First-principles data

crystal & case & theory & mean interatomic distance of bonded Ru–Al pairs linking added atoms and substrate [Å] \\
\hline
ruthenium (10$\bar{1}$0) surface (hcp) with one aluminum adatom in each surface cell & cut with its top layer 0.78 Å above the next, 92 Å² surface cell & r²SCAN & 2.54 \\